Simulation summary

DFT-r2SCAN predicts that Ag at the Σ9 (111)/(-1-15)[1-10] ATGB of fcc Cu (replacing copper 1.4 Å from the grain-boundary plane, one solute atom for every 1.00 nm²) (remark: this method missed its lab check) has a dopant or impurity segregation energy, bulk Cu substitutional site as zero (negative if trapped) of -0.30 eV.
r2SCAN-D4//PBE0-D3(BJ) predicts that the gas-phase reaction TaCl5 + NH3 → TaCl4(NH2) + HCl (remark: not checked against measurements; the barrier from the reactants' complex may be much higher) has an apparent enthalpy barrier of the single step at 298 K, relative to infinitely separated reactants of 20.9 kJ/mol.
r2SCAN+rVV10 predicts that AlMe3 adsorbed on GaN(10-10), with one F on each top Ga and one H on each top N (intact molecule, surface coverage 1.01 nm^-2) (remark: at best metastable, as a reacted form is lower in r2SCAN+rVV10) has a net atoms-in-molecules (Bader) charge on the adsorbate of 0.08 e and an adsorbate-induced shift of the vacuum level of 0.30 eV.
TASK on r2SCAN+rVV10 geometries predicts that 2H-MoS2 (P63/mmc) with 12.5% of the Mo atoms replaced by Re (2.3×10²¹ cm⁻³) (bulk layered structure, periodically repeated neutral impurities, r2SCAN+rVV10 lattice of the pure host, spin-orbit coupling not included) (remark: the same calculation in HSE06 missed its lab check; the sampled k-points may miss some valleys) has a conduction-electron optical mass m_opt of 0.780 m0 and an unscreened plasma frequency of 2.02 eV.
r2SCAN+rVV10 on rescaled rev-vdW-DF2 geometries predicts that outward N diffusion at Rh(110) (N areal density 1.6 nm⁻², from the energetically preferred site 2.15–4.3 Å below the surface to that in the top 2.15 Å) (remark: run without spin, though it may be magnetic) has an overall energy barrier without zero-point correction of 1.18 eV.
harmonic transition-state theory on optB88-vdW//rev-vdW-DF2 predicts that the reaction ScCl* → Sc* + Cl* on Al/Sc-terminated Al3Sc(111) precovered with 12.1 N per nm² (A = 1.16 nm²) (remark: the same calculation in rev-vdW-DF2 missed its lab check on clean surfaces' barriers; the surface itself rearranges; the layer has a lower arrangement that the search missed; the barrier may be too high, as the path starts above the reactants' lowest state; the layer rearranges into a higher form than its reference, and a lower one may exist; may include a further rebuilding of the surface) has a log10(kf/s⁻¹) at 200 °C of -2.0, a log10(kf/s⁻¹) at 300 °C of 0.5 and a log10(kf/s⁻¹) at 400 °C of 2.3.
RPBE predicts that Ir divacancy in Ir in Fm-3m (remark: the same calculation in r2SCAN missed its lab check on diffusion in compounds, but not in pure metals) has an Em of 1.51 eV, a sum of the defect formation and migration energies of 4.58 eV and a migration barrier Em (reference: lowest metastable intermediate on the minimum-energy path) of 1.25 eV.
ωB97M-V//ωB97X-D3(BJ) gives gaseous BBr2(NCMe) (name: (acetonitrile)dibromoboron) (remark: not checked against measurements) an IE_ad of 6.32 eV.